CuNi$_2$Co$_5$ [P3m1, no. 156], on the lattice of Co5Ag2Cu
functional: DFT (PBEsol)
mean distance to the nearest neighbour: 2.530 Å
mean distance from the Ni site to its 12 nearest neighbours: 2.592 Å

wurtzite ZnS [P6$_3$mc, no. 186], +2% biaxial strain in the (0001) plane, other dimensions held
functional: DFT (PBE)
mean distance to the nearest neighbour: 2.383 Å
shortest distance from Zn to its first shell of neighbours: 2.383 Å
longest distance from Zn to its first shell of neighbours: 2.393 Å

MoReO$_6$, 2D sheet
functional: DFT (PBE)
mean distance to the nearest neighbour: 1.812 Å
height between the outermost atoms: 6.318 Å
lattice constant a: 3.760 Å
lattice constant b: 3.783 Å
mean distance from the Re site to its 5 nearest neighbours: 1.870 Å

SnTiS2Se2, sheet
functional: DFT (r2SCAN)
mean distance to the nearest neighbour: 2.519 Å
height between the outermost atoms: 2.965 Å
lattice constant a: 3.614 Å
lattice constant b: 6.429 Å
mean distance from the Ti site to its 6 nearest neighbours: 2.531 Å

MoN [P6$_3$/mmc, no. 194], on the lattice of NbN
functional: DFT (PBE)
mean distance to the nearest neighbour: 2.215 Å
mean distance from the Mo site to its 6 nearest neighbours: 2.215 Å

MnBi2Se2Te2 [R3m], +2% biaxial strain in the (0001) plane, other dimensions held
functional: rev-vdW-DF2
mean distance to the nearest neighbour: 2.913 Å
shortest distance from Te to its first shell of neighbours: 2.946 Å
longest distance from Te to its first shell of neighbours: 3.278 Å

Bi2STe2, sheet
functional: DFT (PBEsol)
mean distance to the nearest neighbour: 2.955 Å
height between the outermost atoms: 7.247 Å
lattice constant a: 4.231 Å
mean distance from the Bi site to its first shell of neighbours: 2.998 Å

Ti$_6$Nb$_2$Si$_7$Ge [Pmmm, no. 47], +1.5% shear strain between [100] and [010]
functional: DFT (r2SCAN)
mean distance to the nearest neighbour: 2.596 Å
shortest distance from Ti to its first shell of neighbours: 2.551 Å
longest distance from Ti to its first shell of neighbours: 2.940 Å

Au$_2$CaO$_4$ [I4$_1$/a, no. 88], on the lattice of SrAu2O4
functional: DFT (r2SCAN)
mean distance to the nearest neighbour: 2.103 Å
mean distance from the Ca site to its 8 nearest neighbours: 2.599 Å

Ti$_2$WHf$_2$C$_5$ [R3m, no. 160], +2.25% uniaxial strain along [1-100], other dimensions held
functional: DFT (PBEsol)
mean distance to the nearest neighbour: 2.204 Å
shortest distance from W to its first shell of neighbours: 2.183 Å
longest distance from W to its first shell of neighbours: 2.219 Å

ZrHfBa$_3$O$_7$ [I4mm, no. 107], on the lattice of Sr3HfZrO7
functional: DFT (PBEsol)
mean distance to the nearest neighbour: 2.182 Å
mean distance from the Ba site to its first shell of neighbours: 2.819 Å

4H-Ge, +2.25% biaxial strain in the (10-10) plane, other dimensions held
functional: DFT (PBEsol)
mean distance to the nearest neighbour: 2.484 Å
shortest distance from Ge to its first shell of neighbours: 2.484 Å
longest distance from Ge to its first shell of neighbours: 2.527 Å

Al$_2$Ga$_2$InSb$_5$ [R3m, no. 160], +1.8% shear strain between [11-20] and [1-100]
functional: DFT (PBEsol)
mean distance to the nearest neighbour: 2.670 Å
shortest distance from In to its first shell of neighbours: 2.752 Å
longest distance from In to its first shell of neighbours: 2.814 Å

Ti$_3$SeS$_5$, 2D sheet
functional: DFT (PBEsol)
mean distance to the nearest neighbour: 2.411 Å
height between the outermost atoms: 3.020 Å
lattice constant a: 5.825 Å
mean distance from the Ti site to its 6 nearest neighbours: 2.424 Å

FeMn$_3$Si$_4$ [R3, no. 146], +3% shear strain between [1-100] and [0001]
functional: DFT (PBEsol)
mean distance to the nearest neighbour: 2.257 Å
shortest distance from Si to its first shell of neighbours: 2.243 Å
longest distance from Si to its first shell of neighbours: 2.796 Å

TiGeO$_4$ [Pnc2, no. 30], on the lattice of SnGeO4
functional: DFT (PBEsol)
mean distance to the nearest neighbour: 1.925 Å
mean distance from the Ti site to its 6 nearest neighbours: 2.016 Å

SnTiS$_4$, 2D sheet
functional: DFT (PBE)
mean distance to the nearest neighbour: 2.485 Å
height between the outermost atoms: 2.901 Å
lattice constant a: 3.557 Å
lattice constant b: 6.295 Å
mean distance from the Ti site to its 6 nearest neighbours: 2.469 Å

FePtNi6 [P4/mmm], +3% uniaxial strain along [110], other dimensions held
functional: DFT (PBE)
mean distance to the nearest neighbour: 2.520 Å
shortest distance from Fe to its first shell of neighbours: 2.510 Å
longest distance from Fe to its first shell of neighbours: 2.628 Å

PdAg3 [I4/mmm], +3% uniaxial strain along [001], other dimensions held
functional: DFT (PBE)
mean distance to the nearest neighbour: 2.914 Å
shortest distance from Ag to its first shell of neighbours: 2.914 Å
longest distance from Ag to its first shell of neighbours: 2.924 Å

YIn2N3 [P-3m1], on the lattice of YSc2N3
functional: DFT (PBE)
mean distance to the nearest neighbour: 2.323 Å
mean distance from the In site to its 6 nearest neighbours: 2.321 Å

27R-SiC, +4.5% uniaxial strain along [0001], other dimensions held
functional: DFT (PBEsol)
mean distance to the nearest neighbour: 1.900 Å
shortest distance from C to its first shell of neighbours: 1.899 Å
longest distance from C to its first shell of neighbours: 1.964 Å

ordered Mg$_{0.5}$Zn$_{0.5}$F$_2$ [Cmmm, no. 65], +1.5% shear strain between [010] and [001]
functional: DFT (PBE)
mean distance to the nearest neighbour: 2.024 Å
shortest distance from F to its first shell of neighbours: 2.011 Å
longest distance from F to its first shell of neighbours: 2.081 Å

CuPdLa$_2$Sb$_4$ [P$\bar{4}$m2, no. 115], +3% biaxial strain in the (001) plane, other dimensions held
functional: DFT (PBEsol)
mean distance to the nearest neighbour: 2.979 Å
shortest distance from Cu to its first shell of neighbours: 2.687 Å
longest distance from Cu to its first shell of neighbours: 2.687 Å

Ga$_3$NPAs [P3m1, no. 156], on the lattice of Al3NPAs
functional: DFT (PBEsol)
mean distance to the nearest neighbour: 2.158 Å
mean distance from the Ga site to its first shell of neighbours: 2.226 Å